Task: estimate the rev-vdW-DF2 result for the dissociation of adsorbed CH3 into adsorbed CH2 and H on Rh(211) with 7.5 preadsorbed CH3 per nm² (1.07 nm² surface supercell) (remark: the layer rearranges into a higher form than its reference, and a lower one may exist).
Answer: transition-state C–H bond length for the bond being broken 1.49 Å, abs(ν_imag) at the TS, rigid slab 633 cm-1, net Bader charge on the adsorbate in the activated complex -0.19 e and zero-point energy correction to the forward activation energy -0.18 eV

Task: estimate the rev-vdW-DF2 result for the surface reaction CH3CH(CH2)NCCH3_ads → CH3C(CH2)NCCH3_ads + H_ads on CoSi2(110), Co/Si termination.
Answer: transition-state C–H bond length for the bond being broken 1.49 Å, abs(ν_imag) at the TS, rigid slab 611 cm-1, net Bader charge on the adsorbate in the activated complex -1.90 e and zero-point energy correction to the forward activation energy -0.18 eV